| crystal | system | theory | solution energy of Se on the W site [eV] | enthalpy of solution of Se substituting for W at the solubility limit [eV] | Se_W defect relaxation volume ΔV_rel [Å^3] |
|---|---|---|---|---|---|
| W | dilute Se solute | r2SCAN | 2.80 | 3.71 | -0.1 |